DFT results

harmonic transition-state theory on optB88-vdW//rev-vdW-DF2 run on decomposition of adsorbed Ni(CH3N(CH2)CH2CH2N(CH3)CH3) to an adsorbed Ni atom and adsorbed CH3N(CH2)CH2CH2N(CH3)CH3 on the Al-terminated (100) surface of NiAl (remark: the same calculation in rev-vdW-DF2 missed its lab check on barriers; the barrier may be far too high, as the top wasn't joined to the reactant; no saddle, as the path falls straight to the products) finished: log10 of the forward rate constant in s⁻¹ (200 °C) = 6.2, log10 of the forward rate constant in s⁻¹ (300 °C) = 7.4, log10 of the forward rate constant in s⁻¹ (400 °C) = 8.2, log10 of the backward rate constant in s⁻¹ (300 °C, per site at unit coverages) = 9.9
harmonic transition-state theory on RPBE//rev-vdW-DF2 run on the reaction RhCp(CO)2* → Rh(cyclo[CCHCHCHCH])(CO)2* + H* on Rh(211) precovered with 1.7 (Cp) per nm², 1.78 nm² cell (remark: the layer rearranges into a higher form than its reference, and a lower one may exist; an adsorbate's ring lies on the surface, and has nearly left its metal; the search may have missed a lower arrangement of the layer; the barrier may be too low, as DFT didn't follow the whole path; DFT didn't follow the whole path; the saddle is mainly another motion than the bond's breaking; may be too fast, as any rise to the separated fragments isn't counted) finished: log10 of the forward rate constant in s⁻¹ (200 °C) = 6.0, log10 of the forward rate constant in s⁻¹ (300 °C) = 7.3, log10 of the forward rate constant in s⁻¹ (400 °C) = 8.3
harmonic transition-state theory on r2SCAN+rVV10//rev-vdW-DF2 run on (CH3)2NNH2(ads) → CH3N(CH2)NH2(ads) + H(ads) on Mo(110) at a (CH3)3CN precoverage of 2.9 nm⁻², 1.75 nm² cell (remark: the same calculation in rev-vdW-DF2 missed its lab check on clean surfaces' barriers; may be too fast, as any rise to the separated fragments isn't counted) finished: log10 of the forward rate constant in s⁻¹ (200 °C) = 9.0, log10 of the forward rate constant in s⁻¹ (300 °C) = 9.5, log10 of the forward rate constant in s⁻¹ (400 °C) = 9.8
harmonic transition-state theory on optB88-vdW//rev-vdW-DF2 run on the reaction Me-amd* → CH3NC(CH3)NCH2* + H* on Al-terminated Ni2Al3(10-11), Me-amd: N,N'-dimethylacetamidinate (remark: the same calculation in rev-vdW-DF2 missed its lab check on barriers) finished: log10 of the forward rate constant in s⁻¹ (200 °C) = 0.9, log10 of the forward rate constant in s⁻¹ (300 °C) = 2.7, log10 of the forward rate constant in s⁻¹ (400 °C) = 4.0, log10 of the backward rate constant in s⁻¹ (300 °C, per site at unit coverages) = -0.4
harmonic transition-state theory on r2SCAN+rVV10//rev-vdW-DF2 run on surface step N2H4* + F* → NH2NH* + HF* on the (100) face of iridium (remark: the same calculation in rev-vdW-DF2 missed its lab check on barriers; a lower minimum lies just before the saddle) finished: log10 of the forward rate constant in s⁻¹ (200 °C, per site at unit coverages) = 10.5, log10 of the forward rate constant in s⁻¹ (300 °C, per site at unit coverages) = 11.2, log10 of the forward rate constant in s⁻¹ (400 °C, per site at unit coverages) = 11.8
harmonic transition-state theory on rev-vdW-DF2 run on surface reaction SiHCl3_ad → SiHCl2_ad + Cl_ad on Si-terminated MoSi2(112) (tetragonal phase) in the presence of 19.4 coadsorbed Mo per nm², 1.24 nm² cell (remark: this method missed its lab check on clean surfaces' barriers; an adsorbed state may be short-lived; it may split as it lands; no saddle was found on the path; further bonds break past the saddle) finished: log10 of the forward rate constant in s⁻¹ (200 °C) = 10.0, log10 of the forward rate constant in s⁻¹ (300 °C) = 10.6, log10 of the forward rate constant in s⁻¹ (400 °C) = 11.0